DFT results

[DFT-r2SCAN] hafnium tantalum nitride Hf₅TaN₆ (space group C2/m, No. 12): cell volume per atom = 11 Å3/atom
[r²SCAN+rVV10] CsZn5GaS7 (space group Pmn21): cell volume per atom = 22 Å3/atom
[DFT-HSE06] BaCuSeF (space group P4/nmm, No. 129): cell volume per atom = 21 Å3/atom
[DFT-HSE06] K2CaSnO4 (space group C2/m): cell volume per atom = 15 Å3/atom
[DFT-r2SCAN] SrScGaGeO₆ (space group P2₁/c, No. 14): cell volume per atom = 13 Å3/atom
[HSE06+D3] YSiTe₃ (space group P3̄1m, No. 162): cell volume per atom = 31 Å3/atom
[DFT-r2SCAN] SrCoAl intermetallic (space group P4/nmm, No. 129): cell volume per atom = 24 Å3/atom
[DFT-r2SCAN] molybdenum iron silicide Mo₁₂FeSi₃ (space group Pmmm, No. 47): cell volume per atom = 15 Å3/atom